Calculated properties

Nb2W2SeTe7 (P3m1), Sb atom occupying a Te lattice site (site 6 of 7), substitution level 1/21 / HSE (remark: doubtful: it includes the strain energy of another functional's geometry) / substitutional energy 1.40 eV
WMoS3Se (P-3m1), I atom occupying a Se lattice site, substitution level 1/6 / MACE-MPA-0+D3(BJ) (machine-learned potential) / substitutional energy 0.98 eV
Sr-Sc-Pt-In compound SrScPt2In (I-4m2), W atom occupying a Sc lattice site, substitution level 1/5 / PET-OMat-S (machine-learned potential) / substitutional energy 3.33 eV
Mn2Co4AlGe (manganese cobalt aluminum germanide) (R-3m), Cu atom occupying a Mn lattice site, substitution level 1/8 / SevenNet-0 (machine-learned potential) / substitutional energy 0.86 eV
Ga3AlAs2Sb2 (Pm), Pb atom occupying a Ga lattice site (site 3 of 3), substitution level 1/12 / PET-OMAD-S (machine-learned potential) / substitutional energy 1.24 eV
Ag2CdSiS4 (Pmn21), Cu substituting for Cd, 1 in 4 / r2SCAN+rVV10 / substitutional energy 1.44 eV
A15 Ti3Ir (Pm-3n), Mo substituting for Ir, 1 in 8 / r2SCAN+SOC / substitutional energy 2.86 eV
AuSn3Sb2 (gold tin antimonide) (I4/mmm), Mg atom occupying a Sn lattice site (next to 4 Au and 2 Sb), substitution level 1/15 / MACE-MPA-0 (machine-learned potential) / substitutional energy -0.23 eV